Formula; Space group; System; Method; Remark; ⁶⁹Ga A-tensor eigenvalue of least magnitude [MHz]; Gallium-69 hyperfine parameter along the principal axis of second-strongest coupling [MHz]; ⁶⁹Ga principal hyperfine coupling constant (largest in magnitude) [MHz]
wurtzite GaN; P63mc; Cr on Ga's site, charge +1, spin 1, about C3v symmetry, nucleus: Ga with 4 N at 1.94 to 1.99 Å, 3.2 Å from the atom with the most spin, mean of 3 alike; HSE06; the isotropic part lacks core polarization; 19.8; 19.8; 24.3